Computed values

Formula	Space group	Case	Theory	Result
HfGeO4 (hafnium germanate)	Cmmm, #65	N_O center (next to 1 Ge and 2 Hf), with 25% nitrogen	DFT-LDA	net spin magnetic moment per cell 0.993 μB; max. atomic spin moment m_s 0.484 μB
AlGa2BP4	P-42m, #111	-	GFN1-xTB (tight binding)	bulk modulus B 82 GPa